Calculated properties

tetragonal Rh₅MnMg₂B₂ in P4/mbm / r2SCAN meta-GGA / formation energy -0.59 eV per atom
Mg3Rh3Ga2 in Immm / r2SCAN meta-GGA / states at the Fermi level 0.21 per eV per atom
MgNb2Rh3Sb3 in Cc / r²SCAN shifted to the HSE06 gap / refractive index at 589 nm (along b) 5.37 / refractive index at 589 nm (nearly perpendicular to the bc plane) 5.40 / refractive index at 589 nm (at 5° from c) 5.61
monoclinic Tl₄S₃ in P2₁/c / r²SCAN+rVV10 / shear modulus 10.2 GPa / Young's modulus 27.4 GPa / Poisson ratio 0.34 / density 7.82 g/cm³ / hydrostatic bulk modulus 27.2 GPa / universal anisotropy index 1.1 [expt.: density = 7.8 g/cm³ (monoclinic)]